First-principles data

Ca2CdSb2 (Pnma)
functional: DFT-HSE06
calculated bandgap energy: 0.69 eV

FeB-type hafnium monosilicide
functional: r²SCAN+rVV10
density of electronic states g(E) within roughly 0.2 eV on either side of the Fermi level: 0.198 states/eV per atom

Ag<sub>3</sub>NO<sub>3</sub>Se (R3c), P at the Se position, 1 of 4 replaced
functional: DFT-PBEsol
calculated largest E<sub>g</sub> near the Fermi energy: 0.684 eV
calculated energy gap between occupied and unoccupied states: 0.000 eV

indium oxide (C2/m), (001) surface, 19.8-Å-thick slab
functional: DFT (LDA)
CBM depth below vacuum: 6.13 eV
measured: In2O3 (Ia-3): electron affinity = 4.5 eV

Ti4BiN2S (P-6m2)
functional: PET-OMAD-S (machine-learned potential)
formation energy: -1.41 eV per atom

K<sub>2</sub>Li<sub>2</sub>SnTe<sub>4</sub> (Fmm2), (110) surface, 13.0-Å-thick slab
functional: DFT-PBEsol
calculated bandgap energy: 1.27 eV

Rh<sub>3</sub>CoGa<sub>4</sub> (P4/mmm), (110) surface, 10.5-Å-thick slab
functional: PET-OMat-S (machine-learned potential)
surface energy γ: 1.14 J m⁻²

RhPt<sub>3</sub>Al<sub>4</sub> (R3), neutral Rh-on-Pt antisite defect, 32-site supercell
functional: r²SCAN+SOC
density of electronic states g(E) within roughly 0.4 eV on either side of the Fermi level: 0.414 states/eV per atom